First-principles data

## Ba2PuTaO6 (space group Fm-3m)
hybrid DFT (HSE06) results
calculated least direct gap: 1.97 eV

## KAgO (space group I4/mmm)
hybrid DFT (HSE06) results
calculated least direct gap: 2.94 eV

## AlB3O3N(BO3) (space group P-6)
hybrid DFT (HSE06) results
calculated least direct gap: 6.99 eV

## Rb2FeAuCl6 (space group I4/mmm)
r2SCAN+rVV10 results
calculated least direct gap: 0.54 eV

## KSi2O3N (space group P21)
hybrid DFT (HSE06) results
calculated least direct gap: 6.05 eV

## BaTiS3 (space group R-3m)
hybrid DFT (HSE06) results
calculated least direct gap: 0.46 eV
lab value: BaTiS3 (hexagonal, P63cm): band gap = 0.3 eV (approximate value)

## MgPdBr6 (space group R3)
hybrid DFT (HSE06) results
calculated least direct gap: 2.11 eV

## Cs2CuAlP2 (space group P4_2/m)
hybrid DFT (HSE06) results
calculated least direct gap: 2.16 eV
density: 3.91 g/cm³